DFT results

Q: What does hybrid DFT (HSE06) give for sodium indium gallium sulfide (Na₂InGaS₄) [I4̄2m]?
A: The volume is 25 Å³ per atom.

Q: What does SevenNet-l3i5 (machine-learned potential) give for In3GaPSb3 [Pm]?
A: The shear modulus (VRH average) is 16.34 GPa, the aggregate Young's modulus Y (VRH) is 43.24 GPa, the Poisson's ratio νH in the Hill approximation is 0.323, the empirical Vickers hardness estimate is 2.467 GPa, the polycrystalline longitudinal sound velocity is 3.466 km/s and the vt (polycrystal) is 1.771 km/s.

Q: What does hybrid DFT (HSE06) give for intermetallic Ba₃SrCa₄Sn₄ [Pm]?
A: The Ba–neighbour distance averaged over the 16 closest atoms is 4.092 Å and the Sr–neighbour distance averaged over the 16 closest atoms is 4.068 Å.

Task: estimate the r2SCAN+D3(BJ) result for In₂Se₅S [P1] (+2% uniaxial strain along [001]).
Answer: unit cell dimension a 4.030 Å, cell length b 6.912 Å, c-axis lattice parameter 9.085 Å, crystal density 4.815 g cm⁻³, avg. NN distance rNN 2.432 Å and minimum first-shell distance around In 2.486 Å

Q: What does DFT (r2SCAN) give for Ca2V2O7 [C2/m] (remark: doubtful)?
A: The directionally averaged hole effective mass (harmonic mean) is 3.784 mₑ.

Task: estimate the r2SCAN+rVV10 result for HfTi2Rh2NiAl3 [Amm2].
Answer: calculated band gap Eg 0.0 eV

Q: What does r2SCAN+SOC give for intermetallic BaRh₂Mg₃ [P6/mmm]?
A: The density of electronic states g(E) within roughly 0.2 eV on either side of the Fermi level is 0.404 states/eV per atom.

Task: estimate the PBEsol+SOC result for intermetallic Hf₃Sn [Pm3̄m].
Answer: average Fermi velocity 2.965 10⁵ m/s

Q: What does DFT (PBEsol) give for rock-salt hafnium mononitride (+1.6% uniaxial strain along [111], other dimensions held)?
A: The basal-plane ρλ is 6.729 10⁻¹⁶ Ω m², the (ρλ)_c is 6.549 10⁻¹⁶ Ω m², the strain-induced change in total energy is 3.869 meV atom⁻¹ and the σ (uniaxial, tension positive) is 6.740 GPa.

Q: What does DFT (PBEsol) give for AgAlSiO₄ [I4̄] (remark: without LO-TO splitting)?
A: The highest phonon wavenumber at q = 0 (without LO–TO splitting) is 944 cm⁻¹.

Task: estimate the WC result for HgAs₂O₆ [P3̄1m].
Answer: calculated band gap Eg 0.8 eV

Task: estimate the DFT (PBEsol) result for TiNiPd2 [P4/mmm] (at 6 GPa) (remark: without LO-TO splitting).
Answer: highest phonon wavenumber at q = 0 (without LO–TO splitting) 249 cm⁻¹

Q: What does MACE-MPA-0 (machine-learned potential) give for TaWNi [Ima2]?
A: The volume is 15 Å³ per atom.

Task: estimate the r2SCAN0 result for hafnium zirconium sulfide (Hf₂ZrS₆) [Cm] (-1% uniaxial strain along [100]).
Answer: calculated band gap Eg 2.7 eV

Task: estimate the HISS+SOC result for intermetallic Sr₂CuAl [R3m] (on the lattice of Sr2PtAl).
Answer: density of electronic states g(E) within roughly 0.2 eV on either side of the Fermi level 0.760 states/eV per atom and average Fermi velocity 4.029 10⁵ m/s

Task: estimate the DFT (PBEsol) result for barium lead sulfide (BaPbS₂) [Pm].
Answer: lowest optical phonon frequency at Γ (imaginary shown as negative) 48.93 cm⁻¹